La5Al (No. 65) / r²SCAN / heat of formation -0.1 eV atom⁻¹
Li3AgAt4 (No. 121) / r²SCAN+rVV10 / heat of formation -0.9 eV atom⁻¹
K2RuF5 (C2/m) / r²SCAN / heat of formation -2.5 eV atom⁻¹
Pd5TlSb (No. 123) / r²SCAN / heat of formation -0.4 eV atom⁻¹